Computed values

## wurtzite ZnO with Cd on 8.33% of the cation sites, (0001) film at +2% biaxial strain, one quasi-random Zn44Cd4O48 cell, lowest unconstrained path found for polarization reversal in 48 formula units
HSE06 on r²SCAN+rVV10 geometries results
remark: not checked against measurements
ΔEsw (switching barrier): 50.7 meV per formula unit

## HfO₂ (polar orthorhombic, No. 29) doped with Al and P on 3.12% and 3.12% of the cation sites respectively, no applied stress, one quasirandom Hf₃₀AlPO₆₄ supercell, single-domain homogeneous reversal, Pbcm-mediated, O crossing from one side of the cation planes to the other
r²SCAN+rVV10 results
remark: not checked against measurements; a more distorted form of the stress-free polar phase is lower
ΔEsw (switching barrier): 163.4 meV per formula unit
energy difference between the reversed and initial states at fixed dopant positions: -2.7 meV per formula unit
Ps along c (ΔP/2): 77.3 μC/cm2

## polar orthorhombic (Pca21) HfO2 with Ba on 6.25% of the cation sites and Mo on 6.25% of the cation sites, stress-free, one quasi-random Hf28Ba2Mo2O64 cell, lowest unconstrained path found for polarization reversal in 32 formula units
LDA results
remark: not checked against measurements; the saddle is unconfirmed
ΔEsw (switching barrier): 12.0 meV per formula unit

## Pca21-phase ZrO₂ with scandium on 6.25% of its cation sites, 1.56% of its O sites vacant to compensate and a further 3.12% vacant without compensation, 0 GPa, one Zr₃₀Sc₂O₆₁ quasirandom supercell, spatially uniform +P to −P switching, tetragonal pathway
PBEsol results
remark: not checked against measurements; probably an upper bound
ΔEsw (switching barrier): 31.4 meV per formula unit

## polar orthorhombic (Pca21) Hf0.5Zr0.5O2 with Mg on 3.12% of the cation sites and Ta on 6.25% of the cation sites, stress-free, one quasi-random Zr15Hf14Ta2MgO64 cell, uniform polarization reversal with oxygen crossing the cation planes, through Pbcm
PBEsol results
remark: not checked against measurements
ΔEsw (switching barrier): 147.7 meV per formula unit
energy difference between the reversed and initial states at fixed dopant positions: -1.3 meV per formula unit
Ps along c (ΔP/2): 67.7 μC/cm2

## polar Pca2₁ phase of ZrO₂ with 6.25 cat.% Nd and compensating vacancies on 1.56% of O sites, (111)-oriented film at +2% epitaxial strain, biaxial, one Zr₃₀Nd₂O₆₃ special quasirandom structure, uniform switching through the t-phase
HSE06 on r²SCAN+rVV10 geometries results
remark: not checked against measurements; probably an upper bound; the tetragonal structure is distorted
ΔEsw (switching barrier): 25.6 meV per formula unit

## wurtzite AlN alloyed with In and La at 8.33% and 8.33% of the cation sites, respectively, zero stress, one Al₄₀In₄La₄N₄₈ SQS supercell, coherent switching path through the planar layered-hexagonal structure
HSE06 on r²SCAN+rVV10 geometries results
remark: not checked against measurements
ΔEsw (switching barrier): 306.6 meV per formula unit

## ZrO₂ (polar orthorhombic, No. 29) doped with Y and W on 6.25% and 3.12% of the cation sites respectively, no applied stress, one quasirandom Zr₂₉Y₂WO₆₄ supercell, single-domain homogeneous reversal, Pbcm-mediated, O crossing from one side of the cation planes to the other
r²SCAN+rVV10 results
remark: not checked against measurements
ΔEsw (switching barrier): 128.8 meV per formula unit
energy difference between the reversed and initial states at fixed dopant positions: 0.6 meV per formula unit
Ps along c (ΔP/2): 66.8 μC/cm2